Calculated properties

According to r2SCAN, Cl-site O in rhombohedral Ba2PCl (space group R-3m) (with 25% oxygen) has a total magnetic moment per cell of 1 μ_B and a largest on-site spin moment of 0.243 μ_B.